{"formula": "the reaction MoCp(CO)2(NO)* → MoCp(CO)2* + NO* on Mo(110) precovered with 1.1 (Cp) per nm²", "case": "1.75 nm² cell", "xc": "optB88-vdW//rev-vdW-DF2", "remark": "the same calculation in rev-vdW-DF2 missed its lab check on clean surfaces' barriers; it may split as it lands; only an estimate, as no saddle converged", "reaction barrier measured from the adsorbed reactant [eV]": 0.56}